Task: estimate the SOGGA result for Zr4Ni4LiAg (P4/m, #83).
Answer: DOS within ~0.4 eV of E_F 0.754 states/eV per atom

Q: What does HSE12 give for CaAgBi2 (P4/nmm, #129)?
A: The mean atomic volume is 27 Å³/atom.